Calculated properties

HSE06 hybrid DFT gives orthorhombic NbNiB (Cmcm) (r²SCAN meta-GGA geometry, axes labelled b, a, c from longest to shortest) a ballistic conductance per area (across the (111) plane) of 0.419 ×10¹⁵ S/m². DFT (PBEsol) gives YAuSi (P63/mmc) (r2SCAN structure) a ballistic conductance per area (across the (0001) plane) of 0.441 ×10¹⁵ S/m², a ballistic conductance per area (across the (10-10) plane) of 0.370 ×10¹⁵ S/m², a ballistic conductance per area (across the (11-20) plane) of 0.364 ×10¹⁵ S/m² and a ballistic conductance per area (across the (10-11) plane) of 0.385 ×10¹⁵ S/m². r²SCAN + SOC predicts that orthorhombic KHg2 (Imma) (structure optimized with r2SCAN, axes chosen so that c > b > a) has a ballistic conductance per area (across the (111) plane) of 0.394 ×10¹⁵ S/m². r²SCAN + SOC gives HfPdSi (Pnma) (r2SCAN structure, axes b < a < c) (remark: its Fermi surface is small, so slight doping could change this greatly) a ballistic conductance per area (across the (001) plane) of 0.0324 ×10¹⁵ S/m², a ballistic conductance per area (across the (100) plane) of 0.0390 ×10¹⁵ S/m², a ballistic conductance per area (across the (010) plane) of 0.0496 ×10¹⁵ S/m², a ballistic conductance per area (across the (110) plane) of 0.0484 ×10¹⁵ S/m², a ballistic conductance per area (across the (101) plane) of 0.0353 ×10¹⁵ S/m² and a ballistic conductance per area (across the (011) plane) of 0.0470 ×10¹⁵ S/m². HSE06 hybrid DFT predicts that orthorhombic Lu3Ni2Ge3 (Cmcm) (structure optimized with r2SCAN, axes chosen so that c > b > a) has a ballistic conductance per area (across the (001) plane) of 0.202 ×10¹⁵ S/m², a ballistic conductance per area (across the (100) plane) of 0.318 ×10¹⁵ S/m², a ballistic conductance per area (across the (010) plane) of 0.244 ×10¹⁵ S/m², a ballistic conductance per area (across the (110) plane) of 0.305 ×10¹⁵ S/m², a ballistic conductance per area (across the (101) plane) of 0.308 ×10¹⁵ S/m² and a ballistic conductance per area (across the (011) plane) of 0.228 ×10¹⁵ S/m². r²SCAN + SOC predicts that CuAu3 (Pm-3m) (remark: not checked against measurements) has a ballistic conductance per area (across the (001) plane) of 0.660 ×10¹⁵ S/m², a ballistic conductance per area (across the (110) plane) of 0.695 ×10¹⁵ S/m², a ballistic conductance per area (across the (111) plane) of 0.678 ×10¹⁵ S/m² and a ballistic conductance per area (mean over all planes) of 0.679 ×10¹⁵ S/m². DFT (PBEsol) gives tetragonal BaMg2Sn2 (P4/nmm) (r2SCAN-optimized geometry) a ballistic conductance per area (across the (001) plane) of 0.0493 ×10¹⁵ S/m², a ballistic conductance per area (across the (100) plane) of 0.227 ×10¹⁵ S/m², a ballistic conductance per area (across the (110) plane) of 0.216 ×10¹⁵ S/m², a ballistic conductance per area (across the (101) plane) of 0.223 ×10¹⁵ S/m² and a ballistic conductance per area (across the (111) plane) of 0.215 ×10¹⁵ S/m². LAK gives B2 ScPd (remark: not checked against measurements) a ballistic conductance per area (across the (001) plane) of 0.841 ×10¹⁵ S/m², a ballistic conductance per area (across the (110) plane) of 0.962 ×10¹⁵ S/m², a ballistic conductance per area (across the (111) plane) of 1.02 ×10¹⁵ S/m² and a ballistic conductance per area (mean over all planes) of 0.957 ×10¹⁵ S/m². HSE06 hybrid DFT gives orthorhombic ZrNiH (Cmcm) (after r2SCAN structural relaxation, unit cell with a < c < b) a ballistic conductance per area (across the (111) plane) of 0.824 ×10¹⁵ S/m². DFT (PBEsol) predicts that cubic SrMg (Pm-3m) (r2SCAN-optimized geometry) has a ballistic conductance per area (across the (001) plane) of 0.437 ×10¹⁵ S/m², a ballistic conductance per area (across the (110) plane) of 0.484 ×10¹⁵ S/m² and a ballistic conductance per area (across the (111) plane) of 0.510 ×10¹⁵ S/m². LAK gives LaPt4Ge12 (Im-3) (r2SCAN structure) a ballistic conductance per area (across the (001) plane) of 0.420 ×10¹⁵ S/m², a ballistic conductance per area (across the (110) plane) of 0.439 ×10¹⁵ S/m² and a ballistic conductance per area (across the (111) plane) of 0.441 ×10¹⁵ S/m². r2SCAN meta-GGA predicts that orthorhombic SrHg2 (Imma) (structure optimized with r2SCAN, axes chosen so that c > b > a) has a ballistic conductance per area (across the (001) plane) of 0.383 ×10¹⁵ S/m², a ballistic conductance per area (across the (100) plane) of 0.383 ×10¹⁵ S/m², a ballistic conductance per area (across the (010) plane) of 0.377 ×10¹⁵ S/m², a ballistic conductance per area (across the (110) plane) of 0.421 ×10¹⁵ S/m², a ballistic conductance per area (across the (101) plane) of 0.393 ×10¹⁵ S/m² and a ballistic conductance per area (across the (011) plane) of 0.424 ×10¹⁵ S/m². DFT (PBEsol) gives orthorhombic YAlSi (Cmcm) (after r2SCAN structural relaxation, unit cell with a < c < b) a ballistic conductance per area (across the (001) plane) of 0.374 ×10¹⁵ S/m², a ballistic conductance per area (across the (100) plane) of 0.504 ×10¹⁵ S/m², a ballistic conductance per area (across the (010) plane) of 0.269 ×10¹⁵ S/m², a ballistic conductance per area (across the (110) plane) of 0.478 ×10¹⁵ S/m², a ballistic conductance per area (across the (101) plane) of 0.452 ×10¹⁵ S/m² and a ballistic conductance per area (across the (011) plane) of 0.362 ×10¹⁵ S/m². r2SCAN meta-GGA gives tetragonal BaAg2Sn2 (I4/mmm) (r2SCAN-optimized geometry) a ballistic conductance per area (across the (001) plane) of 0.518 ×10¹⁵ S/m², a ballistic conductance per area (across the (100) plane) of 0.414 ×10¹⁵ S/m², a ballistic conductance per area (across the (110) plane) of 0.408 ×10¹⁵ S/m², a ballistic conductance per area (across the (101) plane) of 0.433 ×10¹⁵ S/m² and a ballistic conductance per area (across the (111) plane) of 0.419 ×10¹⁵ S/m². DFT (PBEsol) gives orthorhombic ZrNiSb (Pnma) (r2SCAN-relaxed structure, b < a < c) a ballistic conductance per area (across the (111) plane) of 0.339 ×10¹⁵ S/m². DFT (PBEsol) gives orthorhombic HfRuSi (Ima2) (r²SCAN meta-GGA geometry, axes labelled b, a, c from longest to shortest) a ballistic conductance per area (across the (111) plane) of 0.294 ×10¹⁵ S/m².